Calculated properties

At the PBEsol level, niobium incorporated on the titanium sublattice in a sheet of TiSn$_2$S$_6$ (substitution level 1/4) shows a work function of 6.16 eV.
According to r2SCAN, a (110) slab of AuSn (Pnma) (9.9 Å slab) has a work function of 4.28 eV.
At the r2SCAN level, the (11-20) surface of CaAuAs (P-6m2) (15.2 Å film) shows a work function of 3.85 eV.
At the PBEsol level, the (001) surface of Pt4Ag (C2/m) (6.0 Å film) shows a work function of 5.98 eV.
According to r2SCAN, a (100) slab of HfTaN (P4/nmm) (4.9 Å slab) has a work function of 3.27 eV.
According to LDA, a thin (001)-oriented layer of MgZr (~10 Å thick ({100} of the parent cubic lattice), outermost Mg replaced by Ag) has a work function of 4.05 eV.
According to r²SCAN+SOC, the (101) surface of Mg3PtPd2 (P4/mmm) (11.5 Å film) has a work function of 3.66 eV.
At the AM05 level, the (100) surface of FePtCu (Imm2) (4.0 Å film) shows a work function of 4.35 eV.
According to PBEsol, a (110) slab of Y$_3$PdCu$_2$ (P4/mmm) (9.7 Å slab) has a work function of 3.26 eV.
At the MS1 level, a thin (0001)-oriented layer of CoNi$_3$Cu$_2$ (around 12 angstroms thick, outermost nickel swapped out for platinum) shows a work function of 5.50 eV.
According to r²SCAN+SOC, the (100) surface of YbCuAs2 (P4/nmm) (9.7 Å film) has a work function of 4.43 eV.
At the HSE06 level, a (0001) slab of TaIr$_3$ (R$\bar{3}$m) (11.1 Å slab) shows a work function of 5.59 eV.
At the r2SCAN level, the (010) surface of Al2VO5 (Cmcm) (9.3 Å film) shows a work function of 5.06 eV.
At the PBEsol level, the (010) surface of Y6Bi5Te (C2/m) (6.6 Å film) shows a work function of 3.80 eV.
According to LDA, a neutral missing aluminum atom in a sheet of AlOCl (aluminum oxide chloride) (24 atoms per supercell) (remark: doubtful) has a work function of 7.94 eV.
At the PBEsol level, a (010) slab of TiCo$_6$Al$_5$ (Cmmm) (12.0 Å slab) shows a work function of 4.96 eV.
At the HSE06 level, a (110) slab of La$_4$PdAg$_3$ (P4/mmm) (13.2 Å slab) shows a work function of 2.79 eV.
According to PBEsol, a (010) slab of Ca$_3$Al$_2$Ge$_4$ (C2/m) (6.1 Å slab) has a work function of 3.88 eV.
According to r2SCAN, a thin (001)-oriented layer of LuVO$_4$ (lutetium vanadate) (roughly 8 angstroms thick, using the ordered phase's crystallographic axes, outermost oxygen atoms replaced by selenium) has a work function of 5.02 eV.
At the HSE06 level, the (10-10) surface of Nb2FeGa3 (P63/mmc) (13.1 Å film) (remark: doubtful) shows a work function of 4.18 eV.
At the HISS level, a (0001) slab of RuRh (P$\bar{3}$m1) (17.1 Å slab) shows a work function of 4.88 eV.
At the HISS level, a (110) slab of NiAl$_5$ (P4/mmm) (7.9 Å slab) shows a work function of 4.54 eV.
At the PBEsol level, a (100) slab of HfPt$_8$ (I4/mmm) (8.4 Å slab) shows a work function of 5.40 eV.
According to HSE06, a (110) slab of Rh$_5$Al (P4/mmm) (7.7 Å slab) has a work function of 5.14 eV.